compound	method	remark	result
the reaction CpH* → (Cp)* + H* on Co/Si-terminated CoSi(100)	harmonic transition-state theory on optB88-vdW//rev-vdW-DF2	the same calculation in rev-vdW-DF2 missed its lab check on barriers	decadic logarithm of the forward rate coefficient in s⁻¹ at 200 °C 7.9; decadic logarithm of the forward rate coefficient in s⁻¹ at 300 °C 9.0; decadic logarithm of the forward rate coefficient in s⁻¹ at 400 °C 9.7; common logarithm of the rate constant of the back reaction in s⁻¹ per site, at 300 °C and unit coverages 7.9; log₁₀ of the surface reaction probability per collision from the gas phase at 300 °C 0.0
reaction TaCp(CO)4(g) + 2 SiCl4(g) + 13/2 H2(g) → TaSi2(s) + 5/2 C2H4(g) + 4 CO(g) + 8 HCl(g)	optB88-vdW//rev-vdW-DF2	this method missed its lab check, putting depositions too far uphill	electronic energy change of the reaction, ΔE 8.94 eV; reaction Gibbs energy at 200 °C with all gaseous species at partial pressures of 1 bar 5.00 eV; reaction Gibbs energy at 300 °C with all gaseous species at partial pressures of 1 bar 4.15 eV; reaction Gibbs energy at 400 °C with all gaseous species at partial pressures of 1 bar 3.32 eV